First-principles data

Within HSE06, a S_I center in orthorhombic CsH₂I (space group Pmmn, #59) (1/8 substitution) (remark: doubtful: it includes the strain energy of another functional's geometry) is found to have an energy of substitution of 2.57 eV.
Within PBEsol, a neutral Rh-on-Zn antisite in CaRhZn (space group C2/m) (36-atom cell, from the pure elements) (remark: doubtful: it relaxed to a cell whose proportions differ from the given one's by over 8%) is found to have an E_f of 0.05 eV.
A neutral O interstitial in HgZn3Se3Te (space group P3m1) (32-atom cell) was studied in r2SCAN, where its max. displacement of host atoms equals 0.285 angstrom.
orthorhombic TaRhP (space group Pnma, #62) was studied in MACE-MPA-0 (machine-learned potential), where its cell volume per atom equals 14.3 Å³/atom.
Within PBEsol0, a Bi_Ge center in cadmium germanium phosphide chalcopyrite (1/10 substitution) is found to have a calculated highest occupied to lowest unoccupied eigenvalue gap of 0.999 eV, a total magnetic moment per cell of 1 μB and a highest spin moment of any atom of 0.127 μB.
Within r2SCAN, an Au_Ag center (next to 8 Ag, 1 Pd and 3 Pt) in monoclinic PtPd₂Ag₆ (space group C2/m, #12) (4.17% Au doping) is found to have a density of states within about 0.4 eV of the Fermi energy of 0.289 states/eV per atom.
A Hg_Al center (site 1 of 2) in tetragonal WPt₁₂Al₃ (space group P4/mmm, #123) (1/6 substitution) was studied in PBEsol, where its density of states within about 0.4 eV of the Fermi energy equals 0.561 states/eV per atom.
Within r²SCAN+rVV10, a Cr_Se center (site 2 of 2) in β-selenium(IV) oxide (1/8 substitution) is found to have an average distance from the dopant site to its 3 nearest neighbors of 1.759 angstrom and a relative change in volume per atom of 4.533 %.